{"formula": "Mg2Al4B2O11", "sg": "C2/c", "case": "(001) surface", "xc": "r²SCAN", "surface energy [J/m²]": 0.99}
{"formula": "GaVFe2", "sg": "Fm-3m", "case": "(331) face", "xc": "r2SCAN+rVV10", "surface energy [J/m²]": 2.68}